Simulation summary

DFT-r2SCAN gives Ge at a Σ = 19 (116)[1-10] symmetric tilt GB in body-centred cubic Mo (solute coverage of one atom per 0.61 nm²) (remark: this method missed its lab check) a segregation energy from a substitutional site in bulk Mo (negative if bound) (most stable site) of -1.43 eV.
DFT-r2SCAN gives Pt at the coincidence interface of Mo(110) with TiN(001) (most stable interstitial site, one solute atom per 0.84 nm², matched at 12:10 surface cells, rotated by 26.2°, TiN strained by -1.9% and -4.1%) (remark: not checked against measurements; an idealized interface, with no sites tried inside the TiN) a segregation energy from a substitutional site in bulk Mo (negative if bound) of -0.99 eV.
RPBE predicts that Mn-segregated Mo(110)/wz-AlN(000-1) coincidence interface, N-terminated (areal solute density 1/0.84 nm⁻², commensurate 6:5 surface cells, θ = 19.5°, ε(AlN) = 1.4%, -0.6%) (remark: not checked against measurements; an idealized interface, with no sites tried inside the AlN) has a segregation energy from a substitutional site in bulk Mo (negative if bound) (most stable site) of -0.52 eV.
DFT-r2SCAN predicts that Ge at the coincidence interface of Mo(110) with bcc Ta(110) (substituting on the most compressed Mo site, one solute atom per 0.63 nm², matched at 9:8 surface cells, rotated by 19.5°, Ta strained by 1.1% and 1.1%) (remark: not checked against measurements; an idealized interface, with no sites tried inside the Ta; an atom of the conductor has entered the other material) has a segregation energy from a substitutional site in bulk Mo (negative if bound) of -0.02 eV.